We ran GGA-PBEsol on tetragonal TiMoVCrC2 (P4mm, no. 99) and found that its volume is 10.9 Å³ per atom.
When monoclinic Ti2Zr2N3 (C2/m, no. 12) (keeping the Ti2V2N3 lattice) is calculated with SOGGA, the calculated band gap is 0.00 eV.